Simulation summary

According to hybrid DFT (HSE06), P (P63/mmc) has a calculated bandgap energy of 2.13 eV. In the lab, P (bulk phosphorene (black phosphorus)) shows a band gap of 0.3 eV (298 K, bulk).

At the DFT (r2SCAN) level, Sc8As4Se3 (C2/m, monoclinic) shows a bulk modulus B_0 of 82 GPa.

According to hybrid DFT (HSE06), Sm2O2Se (P-3m1, trigonal) (remark: 4f levels left out) has a calculated minimum direct energy gap of 3.52 eV.

According to DFT (r2SCAN), the (013) surface of Tc2FeAl3 (Pmmm) has a surface energy of 1.84 J/m².